crystal & space group & system & method & remark & result \\
\hline
hexagonal AgCeCu$_2$ & P6$_3$/mmc & - & r2SCAN meta-GGA & doubtful & energy of formation -0.06 eV per atom \\
triclinic C$_7$H$_5$Br$_2$NO$_2$ & P$\bar{1}$ & -3% uniaxial strain along [001] & HSE06+D3(BJ) & - & mean electron mass 5.10 electron masses \\